Computed values

formula; space group; system; method; remark; result
PdNiGeSi; Pmn2₁, #31; -; DFT (LDA); -; "a 3.352 Å; lattice parameter b 5.539 Å; unit cell dimension c 5.869 Å; density 8.102 g/cm^3; mean NN distance 2.360 Å"
Pb₆S₃SeTe₂; P2/m, #10; -1.5% biaxial strain in the (001) plane; DFT-PBE; -; "a 7.530 Å; lattice parameter b 4.346 Å; unit cell dimension c 10.97 Å; density 7.740 g/cm^3; mean NN distance 3.055 Å; shortest S nearest-neighbour distance 2.969 Å"
NbSnS₄; -; freestanding sheet, +1.5% uniaxial strain in its plane, at right angles to a shortest lattice vector, other dimensions held; DFT (LDA); -; "DOS near EF (about ±0.2 eV) 0.446 states/eV per atom; strain-induced change in total energy 1.859 meV/atom; in-plane uniaxial stress (+ tensile, − compressive) 1.084 N/m"
Mo2S3Se; C2/m; +1.6% biaxial strain in the (100) plane; PBE+D3(BJ); -; calculated direct band gap 1.314 eV
Co₃Ag₂Cu; P3m1, #156; +0.8% biaxial strain in the (0001) plane; DFT-PBE; -; "DOS near EF (about ±0.4 eV) 0.835 states/eV per atom; spin polarisation near the Fermi level -60.53 %; max. atomic spin moment ms 1.744 μ_B; strain-induced change in total energy 1.522 meV/atom; average in-plane stress (σxx + σyy)/2 (tensile > 0) 2.145 GPa"
Rh2P; Pnma; -; DFT-r2SCAN; doubtful; DOS near EF (about ±0.4 eV) 0.604 states/eV per atom
MgPbSe₂; P4mm, #99; at 2 GPa; rVV10; -; "a 5.180 Å; unit cell dimension c 3.968 Å; density 6.074 g/cm^3; mean NN distance 2.723 Å; mean distance between the magnesium site and the 4 closest atoms 2.596 Å"
HfNb₂N₃; P-3m1, #164; -; DFT-PBEsol; -; DOS near EF (about ±0.2 eV) 0.403 states/eV per atom